DFT results

formula, system, functional, remark, result
carbon interstitial (C_i) in the vicinity of the Al₂O₃–4H-SiC(0001) interface, "5.4 Å into the 4H-SiC from interface 2, the C face, (000-1), of 4H-SiC against Al2O3, bonded to 1 C + 2 Si at charge +2, bonded to 4 Si at charge -2, Fermi level at the VBM of 4H-SiC, against graphite", HISS, one site in one model; its depth differs with its charge; not checked against measurements, defect formation energy in charge state +2 3.49 eV; defect formation energy in charge state -1 9.43 eV
interstitial O near the interface of amorphous HfO2 on monolayer WSe2, "6.8 Å into the amorphous HfO2 from interface 2, bonded to 3 Hf at charge 0, bonded to 3 Hf at charge -2, Fermi level at the VBM of monolayer WSe2, against O2 molecules", HISS, one site in one model; its depth differs with its charge; not checked against measurements, defect formation energy in charge state -2 -0.70 eV